crystal, symmetry, case, functional, remark, result
orthorhombic Ti2AlGe3, Amm2, (110) facet, r2SCAN+rVV10, -, vacuum work function 4.30 eV
cubic Ba3Nb4O12, Im-3m, -, hybrid DFT (HSE06), "without scattering by electrons; metallic, and in good metals electrons carry most of the heat; the lattice part leaves out scattering by electrons, so may be too high", "electronic thermal conductivity at 300 K from the Wiedemann–Franz law (r2SCAN) 39.00 W m⁻¹ K⁻¹; lattice contribution to the a-axis thermal conductivity at 300 K (HSE06 + BTE) 8.93 W m⁻¹ K⁻¹; lattice contribution to the thermal conductivity along b at 300 K (Boltzmann transport, HSE06 hybrid functional) 8.93 W m⁻¹ K⁻¹; κL along c at 300 K (HSE06, phonon BTE) 8.93 W m⁻¹ K⁻¹; mean phonon thermal conductivity κph at 300 K for isotopically pure material (Boltzmann transport, HSE06) 8.96 W m⁻¹ K⁻¹; lattice contribution to the thermal conductivity at 300 K, maximum over all directions (Boltzmann transport, HSE06) 8.93 W m⁻¹ K⁻¹"
orthorhombic CaRh2O4, Pnma, -, DD-RSH-CAM with spin-orbit coupling, -, calculated Eg 3.40 eV
KAg3S2, Fd-3m, -, the Bethe-Salpeter equation for an X-ray absorption spectrum (on r2SCAN's bands), -, X-ray absorption cross section at the first maximum of the sulfur K edge from the Bethe–Salpeter equation 0.32 Mb